Computed values

unpassivated (110) face of rutile-structured SnO$_{2}$, ordered monolayer of the phosphonic acid C12H24F3O3P (R-PO(OH)2 → RPO3H* + H*, R = 12,12,12-trifluorododecyl, H* on a surface anion) | BEEF-vdW on rev-vdW-DF2 geometries (remark: not checked against measurements; sensitive to the slab's thickness; a small difference, which magnifies errors; at one density or more, a proton has passed between the heads, so the equation gives their average form; at one density or more, protons moved, so the layer isn't quite the equation's product) | reaction energy per added molecule (on going from 2.33 to 3.11 per nm², negative if favourable) -2.4 eV